crystal & symmetry & system & theory & remark & result \\
\hline
aqueous reaction Si(OCH3)3(CH2OC(O)(C(CH3)(=CH2))) + H2O → Si(OH)(OCH3)2(CH2OC(O)(C(CH3)(=CH2))) + CH3OH & - & undissociated molecules at 1 mol/L in pure water, no explicit solvent & ωB97M-V/SMD//B3LYP-D4 & checked against only a few measurements & Gibbs energy of reaction at 25 °C -13.8 kJ/mol; electronic energy of reaction -2.2 kJ/mol \\
O$_3$* → O$_2$* + O* on Rh(111) with 9.9 × 10¹⁴ O atoms/cm² present beforehand & - & 1.01 nm² cell & RPBE//rev-vdW-DF2 & not checked against measurements; the layer rearranges into a higher form than its reference, and a lower one may exist; it may split as it lands; the search may have missed a lower arrangement of the layer & reaction energy (each species adsorbed separately) -1.12 eV \\
freestanding ZrO$_2$ membrane with (110) faces and 8 cation layers, derived from the polar oIII polymorph (Pca2_1) & - & polar axis c, with 1 NH3 taken up on each face per 37 Å² cell & r²SCAN+rVV10 & not checked against measurements & mean bond length in cation layer 1 (counted from the surface, mean of both faces) 2.102 Å; mean bond length in cation layer 2 (counted from the surface, mean of both faces) 2.143 Å; mean bond length in cation layer 3 (counted from the surface, mean of both faces) 2.143 Å; mean bond length in cation layer 4 (counted from the surface, mean of both faces) 2.147 Å \\
bare amorphous InGaZnO$_4$ substrate & - & surface Zn atom (bonded to 3 O, and to O of the adsorbate; 0.7 Å below the adsorbate-free surface's top heavy atom; one of 3 alike) beside reacted Si(OEt)4 (split into C6H15O3Si (on O and Zn) and C2H5O (on Zn)), coverage 0.86 per nm² & r²SCAN ΔSCF on r²SCAN+rVV10 geometries & its lab check passed, but had no case like this; one small patch, and a learned potential made the glass; other products may be lower & core-level Zn 2p3/2 binding-energy shift (relative to the substrate's own line) 0.45 eV; initial-state part of the Zn 2p3/2 shift (relative to the substrate's own line) 0.11 eV; final-state (screening) part of the Zn 2p3/2 shift (relative to the substrate's own line) 0.34 eV \\
reaction Ru(Me-amd)2(CO)2* + O* → Ru(CH3NC(CH3)NCH2)(Me-amd)(CO)2* + OH* on Ru(0001) & - & Me-amd: N,N'-dimethylacetamidinate & harmonic transition-state theory on optB88-vdW//rev-vdW-DF2 & the same calculation in rev-vdW-DF2 missed its lab check on barriers & log10 of the forward rate constant in s⁻¹ (200 °C, per site at unit coverages) -3.3; log10 of the forward rate constant in s⁻¹ (300 °C, per site at unit coverages) -0.4; log10 of the forward rate constant in s⁻¹ (400 °C, per site at unit coverages) 1.7; log10 of the backward rate constant in s⁻¹ (300 °C, per site at unit coverages) -6.5 \\
α-cristobalite SiO$_2$(101) with 4.9 Q³ silanols/nm² & - & O atom (in C2H7HfO3Zn; bonded to Zn and Hf; accepting an H bond from O) of the adsorbed product of the step Hf-O-H* + ZnEt2 → Hf-O-ZnEt* + C2H6 (earlier: HfCl4 binds at O-H and loses Cl as HCl, then H2O replaces the grafted group's Cl with OH, releasing HCl (three times)), coverage 0.61 per nm² & r²SCAN on r²SCAN+rVV10 geometries & the product may have lower forms & Bader charge of O (ground state) -1.26 e; Bader charge of O (with the core hole, counting its charge) -0.75 e; adsorbate's gain of Bader electrons with the core hole (which overstates the charge transfer) 0.19 \\
aqueous cleavage of the Si-O bond of Si(SiH3)3-OH (a cluster model of silicon) by HF with H3O⁺ & - & 3 further explicit waters, etchant at 1 mol/L, its parts already together, direct path with no adduct & ωB97M-V/SMD//B3LYP-D4 & this method missed its lab check & gas-phase electronic part of the Gibbs energy barrier at 25 °C -50.5 kJ/mol; continuum solvation part of the Gibbs energy barrier at 25 °C 37.6 kJ/mol; zero-point part of the Gibbs energy barrier at 25 °C 4.7 kJ/mol; thermal enthalpy part of the Gibbs energy barrier at 25 °C 1.2 kJ/mol; entropic (-TΔS) part of the Gibbs energy barrier at 25 °C 52.5 kJ/mol \\
gas-phase reaction Ru(EtCp)Et(CO)2 → Ru(EtCp)Et(CO) + CO & - & - & a collision-limit estimate on r²SCAN-D4//PBE0-D3(BJ) & not checked against measurements & log10 of an upper bound on the high-pressure rate constant in s⁻¹ (200 °C) -1.2; log10 of an upper bound on the high-pressure rate constant in s⁻¹ (300 °C) 2.1; log10 of an upper bound on the high-pressure rate constant in s⁻¹ (400 °C) 4.5 \\
L12 Al$_3$Sc Σ5 (210)[001] STGB containing Ta substituted for Al & - & 0.89 solute atoms per nm² & LAK + Landauer transport & the same calculation in r2SCAN missed its lab check on pure metals' clean boundaries; may not be converged & specific resistance added to the clean boundary's 0.59 fΩ m²; specific resistance 2.15 fΩ m²; mean electron reflection probability 55.3 %; Landauer conductance per area 0.2570 ×10¹⁵ S/m² \\
diamond cubic elemental silicon & #227 & Sn$_\text{Si}$-N$_\text{i}$ complex, in its lowest form at each charge & r²SCAN & - & relaxation volume (charge 0) 16.4 Å³; slope of the formation energy with tensile biaxial strain in the (001) plane (charge 0, minimum over orientations) -213 meV/%; slope of the formation energy with tensile biaxial strain in the (001) plane (charge 0, maximum over orientations) 49 meV/%; slope of the formation energy with tensile strain under uniaxial stress along [110] (charge 0, minimum over orientations) -108 meV/%; slope of the formation energy with tensile strain under uniaxial stress along [110] (charge 0, maximum over orientations) 89 meV/% \\
single In atom on freestanding monolayer 1H-WSe$_2$ with one W and its six coordinating Se atoms removed & - & where it lands & r²SCAN+rVV10 & - & Bader charge of In 0.12 e; Hirshfeld moment of In 0.04 μB; net spin moment 1 μB; shortest In-W distance 3.07 Å \\
β-gallium oxide & C2/m & technetium replacing gallium, on Ga bonded to 6 O at 2.00 Å on average, magnetization 2 μB per cell at charge +2 and 3 μB per cell at charge +1 & HISS & the host also self-traps holes; such values missed their lab check & vertical emission energy if radiative (hole capture at charge +1) 0.06 eV; vertical photoionization energy (hole release from charge +2) 2.22 eV \\
electron-induced loss of a singly charged fluorine cation from gas-phase MnO$_2$F leaving neutral MnO$_2$ and 2 free electrons & - & - & PBE0-D3(BJ)//ωB97X-D3(BJ) & not checked against measurements; a ground state's spin is unsure & thermochemical threshold energy at 0 K 21.63 eV \\
amorphous In-Ga-O with In:Ga = 3:1 & - & In atom (bonded to 5 O; 3.92 Å from the defect) at an O vacancy holding one H (charge +1; as H on metal; the missing O was bonded to 3 In and 1 Ga; nearest metals Ga at 1.7 Å, In at 2.2 Å, In at 2.5 Å, Ga at 3.3 Å and In at 3.4 Å) & LAK on r²SCAN geometries & such values missed their lab check, which had only other elements; a learned potential made the glass; the sign means little, as η is near 1 & quadrupole coupling C_Q of ¹¹⁵In 150 MHz \\
thermal ALD of molybdenum films on Mo(110) from Mo(CH$_2$CHCH$_2$)$_4$, with H$_2$O$_2$ as the second reactant & - & doses: 10 Pa for 2 s then 100 Pa for 10 s, with 5 s purges & a mean-field microkinetic model on rev-vdW-DF2 (worse than guessing on published processes) & this model missed its lab check; the precursor already loosens a ligand as it lands; the model has no sink for the precursor's carbon, so any that stays limits growth; saturation is unsure, as dense layers rebuild the surface; self-limited growth & net Mo growth per cycle (400 °C) 1.2 atoms/nm² \\
isolated hydrogen adatom on an unsupported 2H-WSe$_2$ monolayer & - & - & r²SCAN+rVV10 & the same atoms are lower as another defect; not checked against measurements & binding energy of the free neutral atom to the sheet (positive if bound) 0.37 eV \\